Calculations on Mg6(NO3)(OH)7F4 (P21) with r²SCAN+rVV10 yield a net magnetic moment μ of 0.0 μB/atom.
With r²SCAN, we obtain for a TiV<sub>2</sub>W(110) slab (Fm-3m) a work function φ of 4.2 eV.
Calculations on Y2TiNb3N8 (Cm) with r²SCAN yield a mean atomic volume of 12 Å3/atom.
Calculations on ordered Hg<sub>0.5</sub>Cd<sub>0.5</sub>SiAs<sub>2</sub> (I-4) with HSE06 yield a theoretical energy gap of 1.0 eV.
With Boltzmann transport in two models of scattering (r²SCAN's bands fitted to HSE06's, with spin-orbit coupling), we obtain for tungsten telluride (Pnma) a two-signed S(600 K) of -13 μV K⁻¹.
With r²SCAN, we obtain for a Cu<sub>2</sub>Mg<sub>11</sub>Sb<sub>8</sub>(111) slab (P-1) a surface formation energy of 0.4 J/m^2.
With r²SCAN+rVV10, we obtain for PbS<sub>5</sub>Sn<sub>2</sub> (Cmcm) a D<sub>calc</sub> of 5.46 g/cm^3 and an E<sub>coh</sub> of 3.69 eV/atom.
With r²SCAN, we obtain for Ba<sub>2</sub>F<sub>6</sub>Hg (P2<sub>1</sub>/c) a ΔH<sub>f</sub> of -3.3 eV/atom.